When Mg$_{2}$Ga$_{3}$ (R$\bar{3}$m) is calculated with PBEsol, the near-Fermi-level density of states (DOS, window half-width ≈ 0.2 eV) is 0.334 states/eV per atom.
We ran r2SCAN+rVV10 on YZrB$_{4}$ (P6/mmm) and found that its ρ$_{0λ}$ along c is 15.95 10⁻¹⁶ Ω m².